Computed values

compound	symmetry	theory	estimated energy of Ce³⁺'s lowest 4f-5d absorption [eV]
S4SiSrZn	Ama2, No. 40	r2SCAN+U ΔSCF, scaled to measurement	3.12